DFT results

According to r2SCAN meta-GGA, Zr$_8$C$_3$O$_2$ (C2/m) has a B$_0$ of 170 GPa.
According to r2SCAN+rVV10, BaSr$_3$Ti$_4$O$_{12}$ (P4/mmm) has a net magnetization of 0.00 μ_B/atom.